Computed values

Within HSE06-D3(BJ)//r2SCAN+rVV10, the etch step *OH + *OH → *O + H2O(g) (H2O forming from OH and a neighbouring OH; once the site has reacted with 2 HCl) on bare (111) surface of cubic bixbyite Y$_{2}$O$_{3}$ (1.94 nm² cell) (remark: the saddle may be that of another motion) is found to have a theoretical band gap of the thin slab at the transition state, including surface states of 4.36 eV.

The etch step ClF3(g) → ClF2 (on a further N) + F (on the site's own Si), with none of the surface's bonds parted (the first reaction of ClF3 near the Si-N back bond of (*N)SiF3; once the site has reacted with 2 HF) on amorphous Si$_{3}$N$_{4}$ terminated with 4.3 F atoms and 4.3 NH groups per nm² (at a site with one Si that starts bonded to F at 1.57, F at 1.58, F at 1.58 and N at 1.67 Å, 1.16 nm² cell) was studied in HSE06-D3(BJ)//r2SCAN+rVV10 (remark: one patch of a glass that a learned potential made; one site of one small amorphous model; the surface is metastable, as it has a lower form), where its theoretical energy gap E$_{g}$ of the thin slab with its surface states prior to the reaction equals 5.07 eV, its slab valence band maximum (VBM) including surface states, relative to vacuum, before reaction equals -6.88 eV, its position of the slab's lowest empty level prior to reaction, with the vacuum level set to zero equals -1.81 eV and its theoretical band gap of the thin slab at the transition state, including surface states equals 3.53 eV.

The etch step (*O)2SiCl2 + HCl(g) + H2O(g) → (*O)SiCl3 + *OH + H2O(g) (HCl breaking the Si-O back bond, with H2O as the proton's relay; once the site has reacted with 1 HCl) on α-cristobalite SiO$_{2}$(101) with a surface chlorine density of 4.9 nm⁻² (1.63 nm² cell) was studied in HSE06-D3(BJ)//r2SCAN+rVV10, where its theoretical energy gap E$_{g}$ of the thin slab with its surface states prior to the reaction equals 7.38 eV, its slab valence band maximum (VBM) including surface states, relative to vacuum, before reaction equals -8.96 eV, its position of the slab's lowest empty level prior to reaction, with the vacuum level set to zero equals -1.57 eV, its theoretical band gap of the thin slab at the transition state, including surface states equals 6.32 eV, its theoretical electronic band gap of the thin slab model at the end of the step, including surface states, with any evolved gas removed equals 7.12 eV and its highest occupied energy level of the slab relative to vacuum after the reaction step and removal of any gaseous product equals -8.64 eV.

The reaction GeH3SiH3(g) + H* → SiH3* + GeH4(g) (exchange with a surface group; the molecule's Si atom gives one of its own H atoms to the leaving group, and takes the surface's) at a surface Ge atom next to Si on Si(001)-(2×1):H (2.36 nm² cell) was studied in HSE06-D3(BJ)//r2SCAN+rVV10 (remark: its k-points omit Γ, so the gap may be too wide), where its theoretical initial band gap E$_{g}$ of the thin slab with its surface states equals 2.42 eV, its highest occupied orbital energy E$_{HOMO}$ of the unreacted slab (vacuum level at zero) equals -5.61 eV, its slab ε$_{LUMO}$ referenced to the vacuum level (before reaction) equals -3.20 eV, its theoretical thin-slab band gap including surface states at the transition state equals 2.40 eV, its theoretical thin-slab band gap with surface states for the product surface after any gaseous product has desorbed equals 2.42 eV and its highest occupied level of the slab relative to the vacuum level after the reaction and removal of any gaseous product equals -5.62 eV.

Within HSE06-D3(BJ)//r2SCAN+rVV10, the etch step (*Si)(*SiH)2SiH + F2(g) → (*Si)(*SiH)SiHF + *SiHF (F2 breaking the Si-Si chain bond) on Si(110) with a single hydrogen atom chemisorbed on each first-layer silicon atom (1.25 nm² cell) (remark: its k-points omit Γ, so the gap may be too wide) is found to have a theoretical energy gap E$_{g}$ of the thin slab with its surface states prior to the reaction of 2.51 eV, a slab valence band maximum (VBM) including surface states, relative to vacuum, before reaction of -5.54 eV and a position of the slab's lowest empty level prior to reaction, with the vacuum level set to zero of -3.03 eV.

Within HSE06-D3(BJ)//r2SCAN+rVV10, the reaction O-H* + Al(iPr)3 → O-Al(iPr)2* + C3H8 (first ligand exchange) on hydroxylated α-Al2O3(0001), with 15.3 bridging OH per nm² (1.37 nm² cell) is found to have a theoretical initial band gap E$_{g}$ of the thin slab with its surface states of 5.65 eV, a highest occupied orbital energy E$_{HOMO}$ of the unreacted slab (vacuum level at zero) of -6.32 eV, a slab ε$_{LUMO}$ referenced to the vacuum level (before reaction) of -0.67 eV, a theoretical thin-slab band gap with surface states for the product surface after any gaseous product has desorbed of 4.66 eV, a highest occupied level of the slab relative to the vacuum level after the reaction and removal of any gaseous product of -5.77 eV and a slab LUMO energy relative to vacuum after the reaction step (any gaseous product removed) of -1.10 eV.

Within HSE06-D3(BJ)//r2SCAN+rVV10, the etch step *ZnF + *O + HF(g) + H2O(g) → *ZnF-F + *O-H + H2O(g), where F is shared with Zn and Zn (HF splitting its H-F bond over ZnF and O, with H2O as the proton's relay) on fluorinated wurtzite ZnO(0001), with 5.6 bridging F per nm² (at a site with one O that starts bonded to Zn at 1.94, Zn at 2.01, Zn at 2.04 and Zn at 2.05 Å, 1.08 nm² cell) (remark: the polar slab has an unscreened field) is found to have a theoretical energy gap E$_{g}$ of the thin slab with its surface states prior to the reaction of 2.91 eV, a slab valence band maximum (VBM) including surface states, relative to vacuum, before reaction of -7.64 eV, a position of the slab's lowest empty level prior to reaction, with the vacuum level set to zero of -4.73 eV, a theoretical electronic band gap of the thin slab model at the end of the step, including surface states, with any evolved gas removed of 2.95 eV, a highest occupied energy level of the slab relative to vacuum after the reaction step and removal of any gaseous product of -7.78 eV and a lowest unoccupied energy level of the slab relative to vacuum after the reaction step and removal of any gaseous product of -4.83 eV.

The reaction N2H4(g) + H* → N2H3* + H2(g) (exchange with a surface group; the molecule's H atom bonds to the surface group's H atom, and the rest of the molecule stays on the surface) at a surface Al atom on otherwise clean AlN(11$\bar{2}$0) (1.07 nm² cell) was studied in HSE06-D3(BJ)//r2SCAN+rVV10 (remark: its k-points omit Γ, so the gap may be too wide), where its theoretical initial band gap E$_{g}$ of the thin slab with its surface states equals 4.17 eV, its highest occupied orbital energy E$_{HOMO}$ of the unreacted slab (vacuum level at zero) equals -6.23 eV, its slab ε$_{LUMO}$ referenced to the vacuum level (before reaction) equals -2.06 eV, its theoretical thin-slab band gap with surface states for the product surface after any gaseous product has desorbed equals 4.50 eV, its highest occupied level of the slab relative to the vacuum level after the reaction and removal of any gaseous product equals -6.02 eV and its slab LUMO energy relative to vacuum after the reaction step (any gaseous product removed) equals -1.53 eV.

The reaction O-H* + O-SiH3* → (O)2SiH2* + H2 (later ligand exchange; following O-H* + SiH3(NiPr2) → O-SiH3* + HNiPr2; the grafted Si is bonded to two O of the surface) on hydroxylated monoclinic HfO$_{2}$($\bar{1}$11), with 2.3 terminal OH and 2.3 bridging OH per nm² (1.31 nm² cell) was studied in HSE06-D3(BJ)//r2SCAN+rVV10, where its theoretical initial band gap E$_{g}$ of the thin slab with its surface states equals 5.31 eV, its highest occupied orbital energy E$_{HOMO}$ of the unreacted slab (vacuum level at zero) equals -7.33 eV, its slab ε$_{LUMO}$ referenced to the vacuum level (before reaction) equals -2.02 eV, its theoretical thin-slab band gap with surface states for the product surface after any gaseous product has desorbed equals 5.78 eV, its highest occupied level of the slab relative to the vacuum level after the reaction and removal of any gaseous product equals -7.75 eV and its slab LUMO energy relative to vacuum after the reaction step (any gaseous product removed) equals -1.98 eV.

The etch step H(g) → H (on the site's own Ge), with the surface's Ge-Ge (the named bond) parted (the first reaction of H• near the Ge-Ge back bond of (*Ge)2GeH2; once the site has reacted with 1 H2) on Ge(111) with a single hydrogen atom chemisorbed on each first-layer germanium atom (1.25 nm² cell) was studied in HSE06-D3(BJ)//r2SCAN+rVV10 (remark: its k-points omit Γ, so the gap may be too wide), where its theoretical energy gap E$_{g}$ of the thin slab with its surface states prior to the reaction equals 1.88 eV, its slab valence band maximum (VBM) including surface states, relative to vacuum, before reaction equals -4.91 eV, its position of the slab's lowest empty level prior to reaction, with the vacuum level set to zero equals -3.03 eV and its theoretical gap between the highest occupied and lowest unoccupied levels of the thin slab with adsorbed products, including surface states equals 0.73 eV.

Within HSE06-D3(BJ)//r2SCAN+rVV10, the etch step CH3F(g) → CH3 (near the surface, with no covalent bond to it) + F (on 2 Mo) (CH3F breaking its C-F bond) on monolayer MoS2, with one top S in 16 missing (1.40 nm² cell) (remark: its k-points omit Γ, so the gap may be too wide) is found to have a theoretical energy gap E$_{g}$ of the thin slab with its surface states prior to the reaction of 1.68 eV, a slab valence band maximum (VBM) including surface states, relative to vacuum, before reaction of -6.28 eV, a position of the slab's lowest empty level prior to reaction, with the vacuum level set to zero of -4.60 eV, a theoretical band gap of the thin slab at the transition state, including surface states of 1.16 eV and a theoretical gap between the highest occupied and lowest unoccupied levels of the thin slab with adsorbed products, including surface states of 1.45 eV.

Within HSE06-D3(BJ)//r2SCAN+rVV10, the etch step (*N)(*O)2Si(NH2) + HF(g) → (*N)(*O)2SiF + NH3(g) (HF replacing NH2) on amorphous Si2N2O with 1.7 NH2, 3.4 OH and 3.4 NH per nm² (at the Si that starts bonded to O at 1.63, O at 1.64, N at 1.71 and N at 1.72 Å, whose 1.71 Å bond breaks, 1.18 nm² cell) (remark: one patch of a glass that a learned potential made; one site of one small amorphous model; the surface is metastable, as it has a lower form) is found to have a theoretical energy gap E$_{g}$ of the thin slab with its surface states prior to the reaction of 5.19 eV, a slab valence band maximum (VBM) including surface states, relative to vacuum, before reaction of -6.25 eV, a position of the slab's lowest empty level prior to reaction, with the vacuum level set to zero of -1.06 eV and a theoretical band gap of the thin slab at the transition state, including surface states of 4.94 eV.